Calculated properties

r2SCAN meta-GGA run on arsenic vacancy near the Al2O3/In0.5Ga0.5As(110) interface, 9.1 Å deep in In0.5Ga0.5As, measured from interface 2 (lower (110) face of In0.5Ga0.5As against Al2O3), 2 Ga + 2 In neighbours (remark: one site in one model; shallow levels aren't counted) finished: charge state stable throughout the band gap of In0.5Ga0.5As = 1 e